Computed values

Calculations on the reaction cyclo[C(CH3)CH(O)CHCHCH]* + O* → cyclo[C(CH3)CH(O)CHCCH]* + OH* on Ir(100) with harmonic transition-state theory on optB88-vdW//rev-vdW-DF2 (remark: the same calculation in rev-vdW-DF2 missed its lab check on barriers; the barrier may be too low, as DFT didn't follow the whole path) yield a log10 of the forward rate constant in s⁻¹ (200 °C, per site at unit coverages) of 0.2, a log10 of the forward rate constant in s⁻¹ (300 °C, per site at unit coverages) of 2.4, a log10 of the forward rate constant in s⁻¹ (400 °C, per site at unit coverages) of 4.0 and a log10 of the backward rate constant in s⁻¹ (300 °C, per site at unit coverages) of 4.9.

Calculations on dissociation of adsorbed SiH2OC(CH3)(CHC(CH3)(O)) into acac* and SiH2* on Rh(100) (acac: acetylacetonate) with harmonic transition-state theory on rev-vdW-DF2 (remark: this method missed its lab check on barriers; the saddle is mainly another motion than the bond's breaking; a reactant or product has no intact minimum; further bonds break past the saddle) yield a log10 of the forward rate constant in s⁻¹ (200 °C) of 12.2, a log10 of the forward rate constant in s⁻¹ (300 °C) of 12.2 and a log10 of the forward rate constant in s⁻¹ (400 °C) of 12.3.

With harmonic transition-state theory on optB88-vdW//rev-vdW-DF2, we obtain for the step N2O* → NO* + N* on p-cymene-precovered Ru(0001) (0.6 p-cymene/nm²) (1.59 nm² cell, cymene: p-cymene) (remark: the same calculation in rev-vdW-DF2 missed its lab check on clean surfaces' barriers) a log10 of the forward rate constant in s⁻¹ (200 °C) of 12.1, a log10 of the forward rate constant in s⁻¹ (300 °C) of 12.2, a log10 of the forward rate constant in s⁻¹ (400 °C) of 12.3 and a log10 of the backward rate constant in s⁻¹ (300 °C, per site at unit coverages) of -7.5.